Computed values

DFT (r2SCAN) run on Au substituting for Si at the Σ13 (510)[001] symmetric tilt grain boundary in diamond-cubic Si, substituting for Si 0.9 Å from the boundary plane, charge 0, one solute atom per 1.51 nm² (remark: not checked against measurements) finished: segregation energy from substitutional solution in bulk silicon (negative when the solute is bound) = -0.73 eV